First-principles data

Calculations on monoclinic HgMg3O6Zn2 (space group C2) with HSE06 yield a computed widest gap near the Fermi level of 2.488 eV and a computed gap between filled and empty levels of 2.488 eV.
With PBE, we obtain for InAlO3 (space group R-3c) a formation energy of -2.17 eV per atom.
With revTPSS, we obtain for a (11-20)-oriented trigonal ordered MgS0.5Se0.5 surface (space group P3m1) (10.4 Å slab) an electron affinity of 3.08 eV.
Calculations on a (10-10) film of PtSb (about 11 Å thick, with Sn for the outermost Sb) with revPBE yield a density of states within about 0.2 eV of the Fermi level of 0.485 states/eV per atom.
With PET-OMAD-S (machine-learned potential), we obtain for a neutral missing germanium atom (V_Ge) in hexagonal Ge2Ir3La (space group P6/mmm) (supercell size: 36 atoms, reference: pure elements) a formation energy of 1.95 eV.
With PBE+D3(BJ), we obtain for a 2D slab of rhombohedral Bi2SeTe2 (space group R-3m) (thickness of 3 layers) a mean distance to the nearest neighbour of 3.051 Å, a height between the outermost atoms of 27.04 Å and a mean spacing of the layers of 9.908 Å.
Calculations on aluminum arsenide with LDA yield a computed band gap of 1.36 eV. Experimentally, it has a band gap of 2.15 eV (300 K).
With PBEsol, we obtain for Mn2IrGe (space group F-43m) a computed band gap of 0.00 eV.
With rev-vdW-DF2, we obtain for the (11-20) surface of SnGeSeTe (space group R3m) (8.5 Å film) an ionization potential of 4.81 eV.
Calculations on the (110) surface of chalcopyrite NaPN2 (space group I-42d) (7.0 Å film) with r2SCAN yield a computed band gap of 3.33 eV.
With LDA, we obtain for hexagonal I2InP2V (space group P-6m2) a density of states within about 0.4 eV of the Fermi level of 0.528 states/eV per atom.
With LDA, we obtain for the (11-20) surface of HgSnN2 (space group P3m1) (5.3 Å film) an ionization potential of 5.63 eV.